Simulation summary

At the ωB97X-D3(BJ) level, gaseous Ga(NH2)2⁺ (singlet, cation of: diamidogallium) shows a net Hirshfeld charge on the Ga atom of 0.93 e and a Hirshfeld fragment charge of each amide (NH2) ligand of 0.03 e.
At the ωB97X-D3(BJ) level, gaseous GaMe2(SH)⁻ (doublet, anion of: dimethyl(sulfanyl)gallium) shows a net Hirshfeld charge on the Ga atom of 0.04 e, a net Hirshfeld charge of each methyl (CH3) ligand of -0.32 e, a sum of Hirshfeld atomic charges over the SH fragment of -0.39 e, a Hirshfeld Nα − Nβ for the Ga atom of 0.70, a Hirshfeld spin population of each methyl group bound to the central atom of 0.1 and a Hirshfeld spin population on the sulfanyl ligand of 0.09.
At the ωB97X-D3(BJ) level, gaseous Ga(OAc)3⁻ (doublet, rearranged, anion of: tris(acetato)gallium) shows a net Hirshfeld charge on the Ga atom of 0.41 e and a Hirshfeld Nα − Nβ for the Ga atom of 0.72.
According to ωB97X-D3(BJ), gaseous Ga(O)Me⁺ (doublet, cation of: methyloxogallium) has a net Hirshfeld charge on the Ga atom of 0.97 e, a net Hirshfeld charge on the O atom of -0.12 e, a total Hirshfeld charge of the methyl group of 0.15 e, a Hirshfeld Nα − Nβ for the Ga atom of 0.06, a Hirshfeld Nα − Nβ for the O atom of 0.95 and a spin population on the CH₃ ligand from Hirshfeld analysis of -0.01.
According to ωB97X-D3(BJ), gaseous GaI2 (name: gallium diiodide) has a net Hirshfeld charge on the Ga atom of 0.28 e, a Hirshfeld charge q(I) per atom of -0.14 e, a Hirshfeld Nα − Nβ for the Ga atom of 0.58 and an integrated spin density on each I atom (Hirshfeld partitioning) of 0.21.
According to ωB97X-D3(BJ), gaseous GaMe(NHtBu)⁻ (singlet, anion of: (tert-butylamido)(methyl)gallium) has a net Hirshfeld charge on the Ga atom of -0.15 e, a total Hirshfeld charge of the methyl group of -0.39 e and a Hirshfeld charge on the tert-butylamido ligand of -0.45 e.
According to ωB97X-D3(BJ), gaseous GaMe(nPr)⁻ (singlet, anion of: methyl(propyl)gallium) has a net Hirshfeld charge on the Ga atom of -0.18 e, a total Hirshfeld charge of the methyl group of -0.39 e and a Hirshfeld charge on the propyl ligand of -0.43 e.
According to ωB97X-D3(BJ), gaseous GaCl (name: gallium monochloride) has a net Hirshfeld charge on the Ga atom of 0.30 e and a net Hirshfeld charge on the Cl atom of -0.30 e.
At the ωB97X-D3(BJ) level, gaseous GaMe2(AsH3)⁻ (singlet, anion of: (arsine)dimethylgallium) shows a net Hirshfeld charge on the Ga atom of -0.14 e, a net Hirshfeld charge of each methyl (CH3) ligand of -0.38 e and a Hirshfeld charge on the arsine ligand of -0.11 e.
According to ωB97X-D3(BJ), gaseous GaMe2(CH2tBu)⁺ (doublet, cation of: dimethyl(neopentyl)gallium) has a net Hirshfeld charge on the Ga atom of 0.62 e, a net Hirshfeld charge of each methyl (CH3) ligand of -0.02 e, a Hirshfeld charge on the neopentyl ligand of 0.41 e, a Hirshfeld Nα − Nβ for the Ga atom of 0.15, a Hirshfeld spin population of each methyl group bound to the central atom of 0.05 and a Hirshfeld spin population on the neopentyl ligand of 0.74.
At the ωB97X-D3(BJ) level, gaseous Ga(NEtMe)3⁺ (doublet, cation of: tris(ethylmethylamido)gallium) shows a net Hirshfeld charge on the Ga atom of 0.59 e, a least positive Hirshfeld charge on one ethylmethylamido ligand of -0.05 e, a most positive Hirshfeld charge on one ethylmethylamido ligand of 0.47 e, a Hirshfeld Nα − Nβ for the Ga atom of 0.02, a lowest Hirshfeld spin population on one ethylmethylamido ligand of 0.01 and a highest Hirshfeld spin population on one ethylmethylamido ligand of 0.95.
At the ωB97X-D3(BJ) level, gaseous GaMe3(OH2)⁺ (doublet, cation of: aquatrimethylgallium) shows a net Hirshfeld charge on the Ga atom of 0.56 e, a lowest Hirshfeld charge on a single methyl ligand of -0.04 e, a most positive Hirshfeld ligand charge q(CH3) of 0.23 e, a Hirshfeld charge on the aqua ligand of 0.30 e, a Hirshfeld Nα − Nβ for the Ga atom of 0.13 and a min. Hirshfeld spin pop., single CH3 ligand of 0.05.
At the ωB97X-D3(BJ) level, gaseous GaMe(NCO) (name: (isocyanato)(methyl)gallium) shows a net Hirshfeld charge on the Ga atom of 0.44 e, a total Hirshfeld charge of the methyl group of -0.10 e, a Hirshfeld charge on the isocyanato ligand of -0.34 e, a Hirshfeld Nα − Nβ for the Ga atom of 0.70, a spin population on the CH₃ ligand from Hirshfeld analysis of 0.20 and a Hirshfeld spin population on the isocyanato ligand of 0.10.
According to ωB97X-D3(BJ), gaseous GaF2(NH2) (name: amidodifluorogallium) has a net Hirshfeld charge on the Ga atom of 0.72 e, a Hirshfeld charge q(F) per atom of -0.30 e and a Hirshfeld charge of the amido ligand of -0.11 e.
At the ωB97X-D3(BJ) level, gaseous GaCl2(OCH2CF3) (name: dichloro(2,2,2-trifluoroethoxo)gallium) shows a net Hirshfeld charge on the Ga atom of 0.55 e, a min. signed Hirshfeld charge on one Cl atom of -0.20 e, a most positive Cl net atomic charge by Hirshfeld partitioning of -0.18 e and a Hirshfeld charge on the 2,2,2-trifluoroethoxo ligand of -0.17 e.
According to ωB97X-D3(BJ), gaseous GaEt2Cl⁻ (doublet, anion of: chlorodiethylgallium) has a net Hirshfeld charge on the Ga atom of 0.10 e, a charge per ethyl group (Hirshfeld) of -0.34 e, a net Hirshfeld charge on the Cl atom of -0.42 e, a Hirshfeld Nα − Nβ for the Ga atom of 0.70, a Hirshfeld spin population on each ethyl ligand of 0.12 and a Hirshfeld Nα − Nβ for the Cl atom of 0.06.